According to LDA, the (11-20) surface of V4ZnAlC2 (space group P-6m2) (4.3 Å film) has an E_vac − EF of 4.04 eV.
According to AM05, a (0001) thin film of Mn2Bi3 (about 9 Å thick, with titanium in place of the outermost manganese) has an E_vac − EF of 3.21 eV.
According to r2SCAN, Mg2YAg (110) (space group F-43m) (thickness t = 7.4 Å) has an E_vac − EF of 3.62 eV.
According to HSE12s, InSnBi (11-20) (space group P3m1) (thickness t = 5.1 Å) (remark: doubtful) has an E_vac − EF of 3.77 eV.